[r2SCAN+rVV10] BiY5Te5 (C2/m): elastic constant C46 = -0.4 GPa